When Al3P2As (space group Pmm2) is calculated with GFN1-xTB (tight binding), the elastic Debye temperature is 422.1 K.
We ran PET-MAD-S 1.6 (machine-learned potential) on SnGeAs2 (space group I-42d) (remark: doubtful: it relaxed to a cell whose proportions differ from the given one's by over 8%) and found that its elastic constant C11 is 83.62 GPa, its elastic constant C12 is 62.43 GPa, its elastic constant C13 is 32.12 GPa, its elastic constant C33 is 29.05 GPa and its elastic constant C44 is 12.36 GPa.
We ran DFT (PBEsol) on ZnCd3Te4 (space group Pmm2) (remark: doubtful) and found that its static permittivity is 12.
When TaRuSb (space group F-43m) is calculated with DFT (PBEsol), the calculated smallest direct gap is 1.819 eV.